Simulation summary

According to r2SCAN, K2NbRuO6 (P4/mmm) has a density of 4.979 g/cm3, a mean NN distance of 2.126 angstrom, an a of 5.568 angstrom, a cell parameter along the c axis of 3.960 angstrom and an average distance from the Nb site to its first coordination shell of 1.980 angstrom.
At the r2SCAN level, Cs2CoCl4F2 (I4/mmm) (remark: doubtful: the run may have ended in a false, metastable or unconverged electronic or spin state) shows a density of 3.432 g/cm3, a mean NN distance of 2.416 angstrom, a cell parameter along the c axis of 10.53 angstrom, a mean nearest-neighbour distance of F of 1.827 angstrom and a mean nearest-neighbour distance of Cl of 2.316 angstrom.
According to r2SCAN, Hf2V2W3 (R-3m) has a density of 14.56 g/cm3, a mean NN distance of 2.648 angstrom, an a of 4.566 angstrom, a cell parameter along the c axis of 19.15 angstrom and an average of the 14 shortest interatomic distances from the Hf site of 2.970 angstrom.
According to r2SCAN, MgZnPb2As4 (I-4) has a density of 5.975 g/cm3, a mean NN distance of 2.553 angstrom, an a of 6.040 angstrom, a cell parameter along the c axis of 12.25 angstrom and an average of the 4 shortest interatomic distances from the Pb site of 2.721 angstrom.
At the r2SCAN level, Ti3Zn (P63/mmc) shows a density of 5.383 g/cm3, a mean NN distance of 2.764 angstrom, an a of 5.649 angstrom, a cell parameter along the c axis of 4.665 angstrom and an average of the 12 shortest interatomic distances from the Zn site of 2.823 angstrom.
At the r2SCAN level, Cs2KSc3Te6 (C2/m) shows a density of 4.728 g/cm3, a mean NN distance of 3.142 angstrom, an a of 7.523 angstrom, a lattice constant b of 13.02 angstrom, a cell parameter along the c axis of 8.996 angstrom and a conventional-cell β of 106.1 deg.
At the r2SCAN level, Hf3V2In (Cmmm) shows a density of 10.59 g/cm3, a mean NN distance of 2.881 angstrom, an a of 4.828 angstrom, a lattice constant b of 14.31 angstrom, a cell parameter along the c axis of 3.416 angstrom and an average of the 12 shortest interatomic distances from the V site of 3.079 angstrom.
According to r2SCAN, magnesium selenide (MgSe) (P42/mnm) has a density of 3.129 g/cm3, a mean NN distance of 2.555 angstrom, an a of 7.165 angstrom, a cell parameter along the c axis of 4.270 angstrom and an average of the 4 shortest interatomic distances from the Mg site of 2.574 angstrom. Measurements on MgSe (phase not stated) find a density of 4.21 g/cm³.
According to PBEsol, Mg2Sn3 (R-3m) has a density of 5.534 g/cm3, a mean NN distance of 3.137 angstrom, an a of 3.314 angstrom, a cell parameter along the c axis of 38.32 angstrom and an average of the 12 shortest interatomic distances from the Sn site of 3.272 angstrom.
According to r2SCAN, Ta2V2C3 (R3m) has a density of 10.69 g/cm3, a mean NN distance of 2.112 angstrom, an a of 3.032 angstrom, a cell parameter along the c axis of 29.27 angstrom and an average distance from the V site to its first coordination shell of 2.094 angstrom.
According to r2SCAN, Rb2Li2ThO4 (C2/m) has a density of 5.167 g/cm3, a mean NN distance of 2.205 angstrom, an a of 12.98 angstrom, a lattice constant b of 3.669 angstrom, a cell parameter along the c axis of 8.702 angstrom and a conventional-cell β of 131.8 deg.
According to r2SCAN, MgScSn2 (P4/mmm) has a density of 5.613 g/cm3, a mean NN distance of 3.134 angstrom, an a of 4.642 angstrom, a cell parameter along the c axis of 4.211 angstrom and an average of the 12 shortest interatomic distances from the Sn site of 3.183 angstrom.